Computed values

r2SCAN meta-GGA predicts that Te-site Sb in tetragonal ordered Cs1.5Rb0.5Te in #115 (1 in 8) (remark: doubtful) has a largest local spin magnetic moment μ_spin of 0.697 μB.

optPBE-vdW predicts that the (010) surface of orthorhombic ScCuGa2 in #63 (9.6 Å film) has a density of states within about 0.2 eV of the Fermi energy of 0.510 states/eV per atom.

DFT (PBEsol) gives the (100) surface of orthorhombic V4WRu in #65 (6.3 Å film) a surface energy γ of 3.26 J/m^2.

optB86b-vdW gives a neutral Al-on-Si antisite in cubic Mg3Al2Si3O12 in #230 (80-atom cell) a M_tot per cell of 0.999 μB and a largest local spin magnetic moment μ_spin of 0.087 μB.

r2SCAN+D3(BJ) gives S-site Te in hexagonal ZrSSe in #186 (1 in 8) a calculated width of the largest electronic gap close to EF of 0.684 eV and a calculated E_gap (HOMO-LUMO) of 0.684 eV. Experimentally, ZrSSe (P-3m1) has a band gap of 1.46 eV (single crystal, n-type, approximate).

r2SCAN meta-GGA predicts that Mg-site Na (site 1 of 2) in rhombohedral CsMgH3 in #166 (8.33% Na) (remark: doubtful) has a M_tot per cell of 0.478 μB and a largest local spin magnetic moment μ_spin of 0.024 μB.

HSE06 hybrid DFT gives the (001) surface of Ca4O3F2 in C2/m (14.3 Å film) a surface energy γ of 0.37 J/m^2.

DFT (PBEsol) predicts that tetragonal FePd4 in #87 has a net spin moment of 0.89 Bohr magnetons per atom.

MGGAC predicts that monoclinic Nb2W8Mo in #12 has a density of states within about 0.4 eV of the Fermi energy of 0.386 states/eV per atom.

r2SCAN meta-GGA predicts that the (001) surface of tetragonal HfTi4N4 in #87 (8.4 Å film) has a WF of 2.76 eV.

HSE06+D3(BJ) predicts that a neutral vanadium vacancy (next to 6 S) in trigonal W2V2S5Se3 in #156 (36-atom cell, from the pure elements) (remark: doubtful: it includes the strain energy of another functional's geometry) has a ΔEf of 6.49 eV.

AM05 predicts that monoclinic Pt2ZnSi2 in #12 has an E_f of -0.54 eV/atom.

rVV10 predicts that an ultrathin sheet of monoclinic ordered Zr0.5Ti0.5Se2 in #12 (2 layers) has a cleavage energy of 0.44 J/m^2.

r2SCAN meta-GGA gives tetragonal Sc5Pt4Sn in #123 a density of states within about 0.2 eV of the Fermi energy of 0.565 states/eV per atom.

PET-OMat-S (machine-learned potential) gives tetragonal MnNbO4 in #119 (remark: doubtful: it relaxed to a cell whose proportions differ from the given one's by over 8%) a C44 of 28.31 GPa, a VRH Poisson's ratio of 0.363, a longitudinal acoustic velocity (polycrystalline average) of 6.899 km s⁻¹, a transverse sound velocity vt of the polycrystalline aggregate of 3.203 km s⁻¹ and a θD from elastic constants of 457.0 K.

r2SCAN+D4 gives a sheet of CuS2C2O6F6 in P-1 (1 layer) a cleavage energy of 0.13 J/m^2.

BLYP predicts that Ge-site In (next to 1 Ge and 3 Si) in trigonal ordered Ge1.5Si3.5C in #156 (1 in 12) (remark: doubtful: it includes the strain energy of another functional's geometry) has an energy of substitution of 1.36 eV.

optPBE-vdW gives Zn substituting for Cu (next to 8 Al and 4 Cu) in AgCu2Al4 in I4mm (1 in 10) a density of states within about 0.4 eV of the Fermi energy of 0.342 states/eV per atom.

r2SCAN+SOC gives the (001) surface of monoclinic RhPtPd4 in #12 (4.2 Å film) a WF of 5.27 eV.

r2SCAN meta-GGA predicts that the (010) surface of Cd5S3Se2 in Cm (8.4 Å film) has an average distance from each atom to its closest neighbor of 2.518 Å, a film thickness t from the outermost nuclear positions of 6.923 Å and a minimum distance between any two atoms of 2.471 Å.

MS1 gives a neutral Te vacancy (site 1 of 2) in rhombohedral La8SnSb3Te4 in #166 (32-atom cell, from the pure elements) (remark: doubtful: it includes the strain energy of another functional's geometry) a ΔEf of 4.20 eV.

r2SCAN+rVV10 predicts that a sheet of SnS in Cmc21 (3 layers) has an average distance from each atom to its closest neighbor of 2.594 Å, a vertical height h between the lowest and highest atoms of 14.42 Å and an average interlayer spacing of 5.736 Å.

DFT (PBEsol) predicts that a neutral Rh vacancy in tetragonal EuRhAl4Si2 in #123 (32-atom cell) has a density of states within about 0.4 eV of the Fermi energy of 0.556 states/eV per atom, a spin polarisation near the Fermi level of 41.99 %, a M_tot per cell of 27.61 μB and a largest local spin magnetic moment μ_spin of 6.744 μB.

DFT (PBEsol) predicts that monoclinic Sc2Pd4Zn3 in #12 has a density of states within about 0.4 eV of the Fermi energy of 0.358 states/eV per atom.

mBEEF gives orthorhombic WCoPt in #44 (remark: doubtful: it includes the strain energy of another functional's geometry) an E_f of -0.13 eV/atom.

DFT-LDA predicts that a sheet of SnPtS2Se2 in C2/m (1 layer) (remark: doubtful) has an IP of 5.76 eV.

PET-OMAD-S (machine-learned potential) gives a neutral Zr vacancy (site 1 of 2) in Zr4InTe8 in R-3m (26-atom cell, from the pure elements) a ΔEf of 3.02 eV.

DFT (PBEsol) predicts that a neutral Ga vacancy (next to 4 P) in Ga3Al3P4As2 in Pm (24-atom cell, from the pure elements) has a ΔEf of 4.30 eV.

DFT (PBEsol) gives a neutral Ta vacancy in TaW4 in I4/m (25-atom cell) a density of states within about 0.4 eV of the Fermi energy of 0.554 states/eV per atom.

DFT-LDA gives the (110) surface of cubic TiMnRuSn in #216 (8.7 Å film) a density of states within about 0.2 eV of the Fermi energy of 0.726 states/eV per atom, a spin polarisation near the Fermi level of -43.29 % and a largest local spin magnetic moment μ_spin of 3.058 μB.

AM05 gives Au8Ag3In2 in Cmmm a calculated VBM–CBM gap of 0.00 eV.

HSE06 hybrid DFT gives orthorhombic Mn2FeNiGe2 in #38 a net spin moment of 1.59 Bohr magnetons per atom.